Computed values

formula  case  theory  remark  quadrupole coupling C_Q of ¹⁷O [MHz]
low-density amorphous InGaZnO₄ (4.75 g/cm³)  O atom (bonded to 3 In; 3.43 Å from the defect) at an O vacancy holding one H (charge -1; as H on metal; the missing O was bonded to 3 In; nearest metals In at 2.0 Å, In at 2.2 Å, In at 2.3 Å, Ga at 3.2 Å and Zn at 3.6 Å)  HSE06 on r2SCAN geometries  such values missed their lab check; a learned potential made the glass; it may ionize in a larger cell; metals trap two of the electrons, and in HSE06 such forms are almost never as stable as charge +1  5.65